one Pb atom on a free-standing 1H-WS2 sheet with an O impurity on one S site of the upper surface, at the transition state for passing through; r2SCAN+rVV10; minimum Pb–W distance 2.46 Å; sheet deformation energy 9.00 eV